DFT results

compound	symmetry	case	functional	result	measured
zinc-blende AlAs	F-43m, no. 216	(110) surface plane, film thickness 4.0 Å	PBEsol+D3(BJ)	valence band maximum below the vacuum level 5.7 eV	AlAs (F-43m): ionisation energy = 6 eV
IrRhCuSi	F-43m	Mn substituting for Cu, 1 in 8	DFT (PBEsol)	N(E) within ~0.4 eV of EF 0.409 states/eV per atom; near-EF spin polarization 8.59 %; net spin magnetic moment per cell 4.31 Bohr magnetons; largest atomic spin magnetic moment 3.421 Bohr magnetons	-